Ge2SSeTe2 (space group P3m1) by r2SCAN+D3(BJ) → density 5.767 g/cm³, mean distance to the nearest neighbour 2.627 Å, lattice constant a 3.650 Å, lattice constant c 25.53 Å, mean distance from the Ge site to its first shell of neighbours 2.632 Å
In2Al2As3P (space group R3m) by r²SCAN → density 4.490 g/cm³, mean distance to the nearest neighbour 2.494 Å, lattice constant a 4.128 Å, lattice constant c 40.54 Å, mean distance from the P site to its 4 nearest neighbours 2.543 Å
SbAsO4 (space group I4_1/a) by PBEsol → density 5.985 g/cm³, mean distance to the nearest neighbour 1.831 Å, lattice constant a 5.036 Å, lattice constant c 11.41 Å, mean distance from the Sb site to its 8 nearest neighbours 2.391 Å
NaLiH6PtO6 (space group P3) by HSE06+D3 → density 4.505 g/cm³, mean distance to the nearest neighbour 1.207 Å, lattice constant a 5.549 Å, lattice constant c 4.520 Å, mean distance from Li to its 6 nearest neighbours 2.195 Å, mean distance from Na to its 6 nearest neighbours 2.294 Å
NbY6Se12 (space group R-3) by r²SCAN → density 5.131 g/cm³, mean distance to the nearest neighbour 2.715 Å, lattice constant a 12.27 Å, lattice constant c 11.71 Å, mean distance from the Se site to its first shell of neighbours 2.823 Å
Ta2MgSe6 (space group Imm2) by r²SCAN → density 6.332 g/cm³, mean distance to the nearest neighbour 2.494 Å, lattice constant a 7.183 Å, lattice constant b 9.514 Å, lattice constant c 6.601 Å, mean distance from the Se site to its first shell of neighbours 2.592 Å
Ga6PAs5 (space group C222) by r²SCAN → density 5.112 g/cm³, mean distance to the nearest neighbour 2.420 Å, lattice constant a 5.630 Å, lattice constant b 16.89 Å, lattice constant c 5.630 Å, mean distance from the Ga site to its 4 nearest neighbours 2.438 Å
AlNi2 (space group P-62m) by r²SCAN → density 7.035 g/cm³, mean distance to the nearest neighbour 2.407 Å, lattice constant a 6.726 Å, lattice constant c 2.610 Å, mean distance from the Al site to its 9 nearest neighbours 2.445 Å
rock-salt CaTe, biaxial ε∥ = +4.5%, (110) plane by r²SCAN → density 4.013 g/cm³, mean distance to the nearest neighbour 3.227 Å, shortest distance from Te to its first shell of neighbours 3.227 Å, longest distance from Te to its first shell of neighbours 3.338 Å, strain normal to the (110) plane -2.573 %; vs expt.: unstrained CaTe (B1, Fm-3m): density = 4.33 g/cm³
AuLaO2 (space group R-3m) by r²SCAN → density 7.874 g/cm³, mean distance to the nearest neighbour 2.112 Å, lattice constant a 3.882 Å, lattice constant c 17.83 Å, mean distance from the Au site to its 2 nearest neighbours 2.001 Å
GaPTe2Se2 (space group P1) by r²SCAN → density 4.659 g/cm³, mean distance to the nearest neighbour 2.346 Å, lattice constant a 6.092 Å, lattice constant b 6.110 Å, lattice constant c 6.367 Å, mean distance from the Te site to its 2 nearest neighbours 2.559 Å
SnInNi2 (space group P4/mmm) by r²SCAN → density 9.523 g/cm³, mean distance to the nearest neighbour 2.709 Å, lattice constant a 4.421 Å, lattice constant c 3.131 Å, mean distance from the In site to its 13 nearest neighbours 2.870 Å
SnZnP2 (space group R3m) by r²SCAN → density 4.512 g/cm³, mean distance to the nearest neighbour 2.414 Å, lattice constant a 4.001 Å, lattice constant c 19.60 Å, mean distance from the P site to its 4 nearest neighbours 2.464 Å; vs expt.: SnZnP2 (chalcopyrite, I-42d): density = 4.527 g/cm³ (X-ray)
Cu4TiMg (space group F-43m) by r²SCAN → density 6.673 g/cm³, mean distance to the nearest neighbour 2.570 Å, lattice constant a 6.874 Å, mean distance from the Ti site to its 16 nearest neighbours 2.882 Å
Al3InSbAs3 (space group Pm) by r²SCAN → density 4.371 g/cm³, mean distance to the nearest neighbour 2.502 Å, lattice constant a 6.868 Å, lattice constant b 4.160 Å, lattice constant c 7.211 Å, β of the conventional cell 90.01 °
Lu3GeS2 (space group P-3m1) by r²SCAN → density 8.714 g/cm³, mean distance to the nearest neighbour 2.730 Å, lattice constant a 3.923 Å, lattice constant c 9.461 Å, mean distance from the Lu site to its 6 nearest neighbours 2.760 Å